DFT results

compound; method; remark; n-type Schottky barrier [eV]; p-type Schottky barrier [eV]
single-layer GeSe/ZrSiSe; r2SCAN+rVV10 with HSE06 band edges; this method failed a lab check: a barrier's change between two contacts, against spectra; 1.52; 0.354